* homolytic cleavage of the Ir–F bond in gaseous IrF: r2SCAN-D4//ωB97X-D3(BJ) (remark: not checked against measurements; includes a large, rough spin-orbit shift) BDE at 0 K 4.32 eV